AgIn₃P₂Se₂ (space group P4̄m2) was studied in r²SCAN+D3(BJ) (remark: doubtful: it includes the strain energy of another functional's geometry), where its energy of formation equals -0.42 eV per atom.
Within SevenNet-l3i5 (machine-learned potential), CaRhAl₅ (space group P4/mmm) is found to have an energy of formation of -0.49 eV per atom.
Within HSE06, Au₂CaSnS₃Te (space group Cm) (remark: doubtful: it includes the strain energy of another functional's geometry) is found to have an energy of formation of -0.59 eV per atom.
Within PET-MAD-S 1.6+D3(BJ) (machine-learned potential), Zr₃S₅Se (space group Cm) is found to have an energy of formation of -1.84 eV per atom.